DFT results

Within phonons alone in PBEsol, at 300 K, tetragonal HfZr2N3 (I4/mmm) is found to have an electronic mean free path ℓ at room temperature of 6.0 nm. cubic Sc2TcCu (Fm-3m) was studied in phonons alone in r2SCAN, at 300 K, where its electronic mean free path ℓ at room temperature equals 12.6 nm. trigonal RbK7ZnSn (P3m1) was studied in phonons alone in PBEsol, at 300 K, where its electronic mean free path ℓ at room temperature equals 26.6 nm. Within phonons alone in PBEsol, at 300 K, tetragonal Zr4RuOs3 (I4/mmm) is found to have an electronic mean free path ℓ at room temperature of 42.0 nm.